First-principles data

HSE06 gives a (101)-oriented film of Fe8N (thickness of about 8 Å, with substitution of the outermost Fe by Al) a net magnetization of 2.19 Bohr magnetons per atom.
BEEF-vdW predicts that ordered Ba0.5Sr0.5Ir [Pmc21] has a density of states within about 0.4 eV of the Fermi energy of 0.605 states/eV per atom and an enthalpy of mixing ΔH_mix from the Pnma end members BaIr and SrIr of 6.796 meV per atom.
HSE06 predicts that the (001) surface of Al2V2O7 [C2/c] (14.5 Å film) has an electron affinity of 4.47 eV.
PBEsol gives a neutral missing Ca atom (VCa) in CaZnSi [P63/mmc] (54-atom simulation cell) (remark: doubtful) a density of states within about 0.4 eV of the Fermi energy of 0.233 states/eV per atom.
PBEsol predicts that an O substitutional on N (ON) (site 6 of 8) in ordered Hf0.125Zr0.25Ti0.625N [R3m] (4.17% O-doped) has a density of states within about 0.4 eV of the Fermi energy of 0.386 states/eV per atom.
HSE06 predicts that Zr substituting for Hf (next to 9 Au and 1 Pd) in Hf2PdAu3 [P4mm] (1 in 8) has a substitution energy E_sub of -0.02 eV.
LDA predicts that In3PAs2 [Imm2] (remark: doubtful: it includes the strain energy of another functional's geometry) has an E_form of -0.21 eV atom⁻¹.
HISS predicts that Ga substituting for Sb (site 3 of 3) in La2Ir3AgSb4 [C222] (1 in 12) has a density of states within about 0.4 eV of the Fermi energy of 0.351 states/eV per atom.
r2SCAN gives a neutral missing In atom (VIn) (site 1 of 6) in In6AlP5Sb2 [R3m] (42-atom simulation cell) a highest spin magnetic moment among all atomic sites of 0.082 μB.
r2SCAN gives RuFeP2 [Pmc21] an a-axis lattice constant of 3.107 Å, a lattice constant b of 5.949 Å, a unit cell dimension c of 5.331 Å, a theoretical density of 7.377 g cm⁻³, an average nearest-neighbour interatomic distance of 2.237 Å and an average distance from Ru to its 6 nearest neighbors of 2.411 Å.
HSEsol gives MgPt2Ga [P4/mmm] a density of states within about 0.4 eV of the Fermi energy of 0.184 states/eV per atom.
r2SCAN gives a neutral Mn-on-Ni antisite (site 2 of 3) in MnFe5Pd3Ni3 [Cm] (36-atom cell, from the pure elements) a defect formation energy of 0.56 eV.
LDA predicts that Zn2In2PNO2 [Pm] has a density of states within about 0.4 eV of the Fermi energy of 0.077 states/eV per atom.
r2SCAN+rVV10 gives a nanosheet of ScInS3 [P21/m] (1-layer) a VBM depth below vacuum of 6.80 eV.
HSE06 gives an As substitutional on Ge (AsGe) in PdPtGe [P63mc] (sublattice concentration 1/12) a density of states within about 0.4 eV of the Fermi energy of 0.258 states/eV per atom.
PBEsol predicts that a Si4CGe3(11-20) slab [P3m1] (film 9.2 angstroms in thickness) has a VBM depth below vacuum of 4.82 eV.